Calculated properties

formula & symmetry & case & theory & remark & result \\
\hline
polar orthorhombic hafnium(IV) oxide & Pca2$_1$ & complex of titanium replacing hafnium and a vacant oxygen site & hybrid DFT (HSE06) & the host may rearrange around Ti_Hf(+2) & pairing energy (positive = bound) for Fermi level at the host's own trapped hole's level 0.36 eV \\
hexagonal gallium mononitride & - & complex of scandium replacing gallium and zinc replacing gallium & hybrid DFT (HSE06) & - & pairing energy (positive = bound) for Sc$_{Ga}$ (q = 0) + Zn$_{Ga}$ (q = 0) → (Sc$_{Ga}$–Zn$_{Ga}$) (q = 0) 0.03 eV; pairing energy (positive = bound) for Sc$_{Ga}$ (q = 0) + Zn$_{Ga}$ (q = -1) → (Sc$_{Ga}$–Zn$_{Ga}$) (q = -1) 0.03 eV \\
quartz (silicon(IV) oxide) & P3$_2$21 & complex of arsenic replacing silicon and a vacant silicon site & hybrid DFT (HSE06) & As_Si–v_Si(-1) has rearranged away from the named sites; the host may rearrange around As_Si–v_Si(-1); the host may rearrange around v_Si(-2) & pairing energy (positive = bound) for As$_{Si}$ (q = +1) + Va$_{Si}$ (q = -2) → (As$_{Si}$–Va$_{Si}$) (q = -1) 3.67 eV \\
cubic Y2O3 & Ia-3 & Al on Y's site next to Ge on Y's site & DFT (r2SCAN) & the host may rearrange around Al_Y–Ge_Y(+3) & pairing energy (positive = bound) for Al$_{Y}$ (q = +2) + Ge$_{Y}$ (q = +1) → (Al$_{Y}$–Ge$_{Y}$) (q = +3) 0.36 eV \\
zinc-blende gallium monoarsenide & - & complex of an arsenic-on-gallium antisite and indium replacing gallium & hybrid DFT (HSE06) & - & pairing energy (positive = bound) for p-type limit, E$_F$ = E$_v$ 0.02 eV; pairing energy (positive = bound) for E$_F$ = E$_v$ + E$_g$/2 0.00 eV; pairing energy (positive = bound) for n-type limit, E$_F$ = E$_c$ -0.01 eV; pairing energy (positive = bound) for neutral pair from neutral constituents -0.01 eV \\
hafnon (hafnium(IV) silicate) & - & complex of a vacant oxygen site and a hydrogen interstitial defect & hybrid DFT (HSE06) & - & pairing energy (positive = bound) for Va$_{O}$ (q = +2) + H$_{i}$ (q = +1) → (Va$_{O}$–H$_{i}$) (q = +3) -0.15 eV; pairing energy (positive = bound) for Va$_{O}$ (q = 0) + H$_{i}$ (q = -1) → (Va$_{O}$–H$_{i}$) (q = -1) 0.45 eV; pairing energy (positive = bound) for Va$_{O}$ (q = -1) + H$_{i}$ (q = -1) → (Va$_{O}$–H$_{i}$) (q = -2) 0.83 eV; pairing energy (positive = bound) for Va$_{O}$ (q = -2) + H$_{i}$ (q = -1) → (Va$_{O}$–H$_{i}$) (q = -3) 0.61 eV \\
zincite (zinc monoxide) & - & complex of magnesium replacing zinc and sodium replacing zinc & PBE0 & a level of Na_Zn may be missing & pairing energy (positive = bound) for Mg$_{Zn}$ (q = 0) + Na$_{Zn}$ (q = -1) → (Mg$_{Zn}$–Na$_{Zn}$) (q = -1) -0.01 eV \\
ordered Hf$_{0.5}$Zr$_{0.5}$O$_2$ & Pc & complex of gallium replacing hafnium and silicon replacing hafnium, ordered alloy phase & PBE0 & the host may rearrange around Ga_Hf–Si_Hf(+2); the host may rearrange around Ga_Hf(+1) & pairing energy (positive = bound) for Ga$_{Hf}$ (q = +1) + Si$_{Hf}$ (q = +1) → (Ga$_{Hf}$–Si$_{Hf}$) (q = +2) 0.43 eV \\
alpha-Al2O3 & R-3c & N on O's site next to N on O's site & hybrid DFT (HSE06) & N_O–N_O(+4) may not be converged; the host may rearrange around N_O–N_O(+4) & pairing energy (positive = bound) for N$_{O}$ (q = +2) + N$_{O}$ (q = +2) → (N$_{O}$–N$_{O}$) (q = +4) 2.26 eV \\
monoclinic zirconium(IV) oxide & P2$_1$/c & complex of chlorine replacing oxygen and an oxygen self-interstitial & DFT (r2SCAN) & Cl_O–O_i(+3) has rearranged away from the named sites & pairing energy (positive = bound) for Cl$_{O}$ (q = +1) + O$_{i}$ (q = +2) → (Cl$_{O}$–O$_{i}$) (q = +3) 0.61 eV \\
zinc-blende ZnS & - & complex of silver replacing zinc and chlorine replacing sulfur & hybrid DFT (HSE06) & - & pairing energy (positive = bound) for p-type limit, E$_F$ = E$_v$ 0.31 eV; pairing energy (positive = bound) for E$_F$ = E$_v$ + E$_g$/2 0.75 eV; pairing energy (positive = bound) for n-type limit, E$_F$ = E$_c$ 0.75 eV; pairing energy (positive = bound) for neutral pair from neutral constituents 3.53 eV \\
diamond cubic Si & Fd-3m & Bi on Si's site next to Zn on Si's site & DFT (r2SCAN) & - & pairing energy (positive = bound) for Bi$_{Si}$ (q = +1) + Zn$_{Si}$ (q = -1) → (Bi$_{Si}$–Zn$_{Si}$) (q = 0) 0.99 eV; pairing energy (positive = bound) for Bi$_{Si}$ (q = +1) + Zn$_{Si}$ (q = -2) → (Bi$_{Si}$–Zn$_{Si}$) (q = -1) 1.28 eV \\